DFT results

rhombohedral N5Sc2Y3 (space group R-3m, no. 166) by vdW-DF-cx (remark: doubtful: the gap is so narrow that the bands may be crossed or inverted) → calculated bandgap 0.05 eV
TaV4N5 (space group P-6m2) by DFT-PBEsol → calculated bandgap 0.00 eV
CHf2Sn MAX phase by WC (remark: doubtful: it includes the strain energy of another functional's geometry) → formation energy per atom -0.85 eV atom⁻¹
cubic CsORb (space group F-43m, no. 216) by DFT-r2SCAN → electron effective mass m* 0.36 mₑ
trigonal BGaN3Sc (space group P3m1, no. 156) by PBEsol0 → calculated minimum direct energy gap 4.580 eV
tetragonal FeGa3 (space group P42/mnm, no. 136), under biaxial strain of -1.2% in the (001) plane by DFT-PBEsol → calculated minimum direct energy gap 0.554 eV
orthorhombic NbO6Pb2Sc (space group Amm2, no. 38) by DFT-PBEsol → density 7.848 g/cm³, avg. NN distance rNN 2.031 Å, cell parameter a 8.033 Å, b 5.794 Å, length of lattice vector c 5.894 Å, mean distance between the scandium site and the 6 closest atoms 2.093 Å
orthorhombic LiRb5S6 (space group Amm2, no. 38) by DFT-r2SCAN → calculated bandgap 1.68 eV